Simulation summary

* aluminium (Fm-3m), decohesion at a (111) layer of hafnium atoms substituting for aluminum, 3.63 Hf per nm² or 1 per 4 primitive cells of the plane, neutral cell, cut between atomic planes 2.30 Å apart: r²SCAN+rVV10 on r²SCAN geometries (remark: the same calculation in r2SCAN missed its lab check) change in relaxed cleavage energy per hafnium atom (energy of segregation from the crystal to the cleaved surface, negative means embrittlement) 0.32 eV, relative shift of the relaxed separation work from the pure-crystal value 8.3 %